Simulation summary

## B5As3S3 (13-3) in Cc, #9
r2SCAN+rVV10 results
remark: may be polar
surface energy γ: 1.17 J m-2